Simulation summary

- SnF₄ surface with (001) orientation, top Sn atom (originally bonded to 6 F) carrying 4 NH2 (the surface has 4 F fewer), cell area 1.65 nm²: r2SCAN+rVV10 (remark: a state may be metastable) Sn Bader charge 2.43 e, total ligand charge by Bader partitioning -1.63 e, outward displacement of the Sn atom -0.70 angstrom, shortest Sn–surface bond length 2.32 angstrom, remaining back-bond count of the Sn atom to the surface 1